At the ωB97M-V//ωB97X-D3(BJ) level, the gas-phase reaction Si(OCH3)3(CH2CH2CH3) + Si(OH)(OSiH3)3 → Si(OH)(OCH3)2(CH2CH2CH3) + Si(OCH3)(OSiH3)3 (second reactant: a molecular model of a lone silanol; surface modeled: silica) (remark: not checked against measurements) shows a reaction enthalpy at 298 K of -4.6 kJ/mol, a Gibbs energy of reaction at 100 °C and 1 bar of -7.0 kJ/mol, a Gibbs energy of reaction at 200 °C and 1 bar of -7.4 kJ/mol, a Gibbs energy of reaction at 300 °C and 1 bar of -7.7 kJ/mol and a Gibbs energy of reaction at 400 °C and 1 bar of -7.9 kJ/mol.
At the PBE0-D3(BJ)//ωB97X-D3(BJ) level, the abstraction reaction ZrCl$_{4}$ + GeH$_{3}$ → ZrCl$_{3}$ + GeH$_{3}$Cl in the gas phase (remark: the same calculation in ωB97M-V missed its lab check on transition metals' reaction enthalpies) shows a reaction enthalpy at 298 K of 68.3 kJ/mol.
According to PBE0-D3(BJ)//ωB97X-D3(BJ), the gas-phase ligand-exchange reaction WHCl$_{4}$ + BH$_{3}$ → WH$_{2}$Cl$_{3}$ + BH$_{2}$Cl (remark: not checked against measurements; a structure keeps a stray imaginary mode; strong spin-orbit coupling is left out) has a reaction enthalpy at 298 K of -24.4 kJ/mol.
At the r2SCAN-D4//ωB97X-D3(BJ) level, the gas-phase protolysis NbH3Cp2 + HCOOH → NbH2(HCOO)Cp2 + H2 (remark: the same calculation in ωB97M-V missed its lab check on transition metals' reaction enthalpies) shows a reaction enthalpy at 298 K of -51.5 kJ/mol.
At the r2SCAN-D4//ωB97X-D3(BJ) level, the gas-phase proton-transfer reaction Sn(CH$_{3}$)$_{2}$I$_{2}$ + HI → Sn(CH$_{3}$)I$_{3}$ + CH$_{4}$ shows a reaction enthalpy at 298 K of -118.1 kJ/mol.
At the ωB97M-V//ωB97X-D3(BJ) level, gas-phase protolytic ligand exchange between ReF₆ and (CH₃)₂NNH₂ forming Re(CH₃N(CH₃)NH)F₅ and HF (remark: this method missed its lab check on transition metals' reaction enthalpies; strong spin-orbit coupling is left out) shows a reaction enthalpy at 298 K of -101.7 kJ/mol, a Gibbs energy of reaction at 100 °C and 1 bar of -86.9 kJ/mol, a Gibbs energy of reaction at 200 °C and 1 bar of -83.2 kJ/mol, a Gibbs energy of reaction at 300 °C and 1 bar of -79.6 kJ/mol and a Gibbs energy of reaction at 400 °C and 1 bar of -76.3 kJ/mol.
At the r2SCAN-D4//ωB97X-D3(BJ) level, the gas-phase ligand-exchange reaction Ti(CH$_{3}$)$_{3}$F + Al(CH$_{3}$)$_{3}$ → Ti(CH$_{3}$)$_{4}$ + Al(CH$_{3}$)$_{2}$F (remark: not checked against measurements) shows a reaction enthalpy at 298 K of 33.1 kJ/mol.
According to r2SCAN-D4//ωB97X-D3(BJ), the gas-phase ligand-exchange reaction GaH$_{2}$(C$_{2}$H$_{5}$) + BH$_{3}$ → GaH$_{3}$ + BH$_{2}$CH$_{2}$CH$_{3}$ (remark: not checked against measurements) has a reaction enthalpy at 298 K of -31.5 kJ/mol.
According to PW6B95-D3(BJ)//ωB97X-D3(BJ), the gas-phase ligand exchange WH2Cp2 + SiH2I2 → WHCp2I + SiH3I (remark: not checked against measurements) has a reaction enthalpy at 298 K of -14.5 kJ/mol.
According to PW6B95-D3(BJ)//ωB97X-D3(BJ), the gas-phase oxidative addition Rh(CH2CHCH2)(CO) + GeH4 → RhH(CH2CHCH2)(GeH3)(CO) (remark: the same calculation in ωB97M-V missed its lab check on transition metals' reaction enthalpies; the bond is only partly broken in the product) has a reaction enthalpy at 298 K of -115.6 kJ/mol.
According to r2SCAN-D4//ωB97X-D3(BJ), the gas-phase protolysis Ti(CH3)2Cp2 + HCl → Ti(CH3)2CpCl + CpH (remark: the same calculation in ωB97M-V missed its lab check on transition metals' reaction enthalpies) has a reaction enthalpy at 298 K of -32.0 kJ/mol.
At the r2SCAN-D4//ωB97X-D3(BJ) level, the gas-phase protolysis Co(acac)2 + CH3CH(CH3)OH → Co(CH3CH(CH3)O)(acac) + Hacac (Hacac: acetylacetone (enol), acac: acetylacetonate) (remark: the same calculation in ωB97M-V missed its lab check on transition metals' reaction enthalpies) shows a reaction enthalpy at 298 K of 106.1 kJ/mol.
At the ωB97M-V//ωB97X-D3(BJ) level, the gas-phase insertion InF3 + GeH2 → In(GeH2F)F2 shows a reaction enthalpy at 298 K of -235.7 kJ/mol, a Gibbs energy of reaction at 100 °C and 1 bar of -182.6 kJ/mol, a Gibbs energy of reaction at 200 °C and 1 bar of -167.5 kJ/mol, a Gibbs energy of reaction at 300 °C and 1 bar of -152.5 kJ/mol and a Gibbs energy of reaction at 400 °C and 1 bar of -137.6 kJ/mol.
At the r2SCAN-D4//ωB97X-D3(BJ) level, the gas-phase ligand exchange Ti(CH3)2Cp2 + SiH3N(CH3)2 → Ti(N(CH3)2)(CH3)Cp2 + SiH3CH3 (remark: not checked against measurements) shows a reaction enthalpy at 298 K of -38.9 kJ/mol.
At the PW6B95-D3(BJ)//ωB97X-D3(BJ) level, the formation of Al(GeH$_{3}$)(CH$_{3}$)$_{2}$ from AlH(CH$_{3}$)$_{2}$ and GeH$_{2}$ via gas-phase insertion shows a reaction enthalpy at 298 K of -183.7 kJ/mol.
At the PW6B95-D3(BJ)//ωB97X-D3(BJ) level, the reaction of NbBr$_{5}$ with SiHCl$_{3}$ to form Nb(SiCl$_{3}$)Br$_{4}$ and HBr in the gas phase (remark: not checked against measurements; an atom bridges the metal and another atom in the product) shows a reaction enthalpy at 298 K of 86.3 kJ/mol.